ordered ZnS0.25Se0.5Te0.25 [Pmm2, no. 25] was studied in DFT-PBEsol, where its incompressibility equals 63 GPa.
Within DFT-PBEsol, WMoRhRu [Pmmm, no. 47] is found to have an incompressibility of 314 GPa.